We ran r²SCAN on a Si DB backed by three C atoms near the 4H-SiC(0001)/Al$_{2}$O$_{3}$ interface (0.9 Å into the 4H-SiC from interface 1, the Si face, (0001), of 4H-SiC against Al2O3, total charge -1, reaction: among the atoms of Si-H + H in a bond of the channel, a step that breaks C-H, Si-H, O-Al and Al-O and forms Si-C, Si-H, O-Al, Al-O, Al-H, Al-O, O-Al and Al-H) (remark: one path at one site in one model; a more direct path may be much lower; more than one step, with one saddle converged; not checked against measurements) and found that its energy of the transition state relative to the neutral dangling bond alone, H2 in the gas and an electron at the conduction edge of 4H-SiC is 2.49 eV.